r2SCAN run on HfTi2SiO8 [No. 6] finished: lattice parameter a = 4.545 Å, lattice constant b = 2.963 Å, c-axis length = 9.148 Å, theoretical density = 5.801 g cm⁻³, avg. NN distance rNN = 1.890 Å, lattice angle β of the conventional cell = 90.90 degrees